Simulation summary

[PBE] L12 La3In, under biaxial strain of +2% in the (110) plane: mass per unit volume = 6.574 g cm⁻³, avg. NN distance rNN = 3.540 Å, smallest first-neighbour distance of lanthanum = 3.540 Å, longest La bond length in the first coordination shell = 3.662 Å, strain component in the direction normal to (110) = -1.409 %
[revPBE] ferrous chloride (C2/m), in the MnCl2 lattice: maximum local spin moment = 3.536 Bohr magnetons [expt.: unstrained FeCl2 (hexagonal, R-3m): ordered moment = 4.4 μB (for Fe, neutron diffraction)]